Computed values

We ran r²SCAN on the (01-12) surface of Bi4CuGeIr7Te3Se8 (R3) and found that its E_surf is 0.81 J m-2.
When the (110) surface of Re2Al (I4/mmm) is calculated with r²SCAN, the E_surf is 2.83 J m-2.
We ran r²SCAN on W2IrB6 (Cmcm) and found that its theoretical band gap is 0.00 eV.
When Ba2HgSe3 (Pnma) is calculated with r²SCAN+rVV10, the V/N is 31.1 Å³/atom.
We ran r²SCAN on Mg3H4O (P3m1) and found that its theoretical band gap is 4.95 eV.
When the (110) surface of zinc-blende ruthenium carbide is calculated with r²SCAN, the E_surf is 2.47 J m-2.
When CoAl5Te3O18 (C2/m) (temperature: 300) is calculated with Boltzmann equation in r²SCAN, the ratio of largest to smallest principal lattice thermal conductivity at 300 K from the phonon Boltzmann equation at the r²SCAN level is 1.09 and the average phonon broadening relative to mode frequency at 300 K from the BTE with the r2SCAN functional is 0.57 %.
When lithium metatitanate (Immm) is calculated with r²SCAN+U, harmonic, the r2SCAN+U frequency of the lowest zone-center optical mode (imaginary reported as negative) is -142 cm-1, the r2SCAN+U maximum zone-center phonon frequency without the nonanalytic correction is 633 cm-1, the min ω_ph(q) over cell-doubling q (r2SCAN+U, < 0 if imaginary) is -135 cm-1, the lowest phonon frequency ω_min in r2SCAN+U (negative if imaginary, otherwise set to 0) is -142 cm-1 and the upper limit of the r²SCAN+U phonon spectrum is 838 cm-1.